DFT results

## dissociation of adsorbed BH₃ into adsorbed BH₂ and H on F-precovered Ru(0001) (11.8 F atoms per nm²), slab area 1.02 × 10⁻¹⁴ cm² per cell
RPBE//rev-vdW-DF2 results
remark: not checked against measurements
reaction energy (each species adsorbed separately): 0.48 eV